Computed values

crystal  symmetry  case  functional  defect formation energy [eV]
Al7Te10  R32  neutral Al vacancy (site 1 of 3), 34-atom cell, Te-rich  PBEsol  1.05